Simulation summary

chemisorbed atomic H layer on the Mo(111) surface, 9.7 H atoms per nm² by r2SCAN+rVV10 on rescaled rev-vdW-DF2 geometries (remark: the same calculation in rev-vdW-DF2 missed its lab check on pure metals) -> mean E_ads per H vs. ½ H2(g), negative = exothermic -0.65 eV
chemisorbed atomic H layer on the Cu(100) surface, 10.2 H atoms per nm² by BEEF-vdW on rescaled rev-vdW-DF2 geometries (remark: the same calculation in rev-vdW-DF2 missed its lab check on pure metals; metastable, as a structure with another adatom moved lies lower) -> mean E_ads per H vs. ½ H2(g), negative = exothermic 0.14 eV
H-atom adlayer on NiSi(010) (Ni/Si-terminated), axis setting b < a < c, H density 10.4 atoms nm⁻² by BEEF-vdW on rescaled rev-vdW-DF2 geometries (remark: the same calculation in rev-vdW-DF2 missed its lab check on pure metals) -> mean E_ads per H vs. ½ H2(g), negative = exothermic -0.25 eV
chemisorbed atomic H layer on the Ru(10-10) surface, 10.1 H atoms per nm² by BEEF-vdW on rescaled rev-vdW-DF2 geometries (remark: the same calculation in rev-vdW-DF2 missed its lab check on pure metals) -> mean E_ads per H vs. ½ H2(g), negative = exothermic -0.37 eV